Computed values

CuPt-ordered AsGa2P (R3m, No. 160), at the lattice parameters of Al2PAs by PBE -> computed band gap 0.80 eV [experiment: unstrained GaP0.5As0.5 (alloy, F-43m): band gap 2.05 eV]
Al3In2NP4 (Cm, No. 8), ε_biax = +2% in the (010) plane by HSE06@PBE -> computed band gap 1.03 eV
In2LaLuO6 (R32, No. 155) by HSE06 -> computed band gap 4.21 eV
GeS8Sb4Sn (Cm, No. 8) by revTPSS -> computed band gap 0.00 eV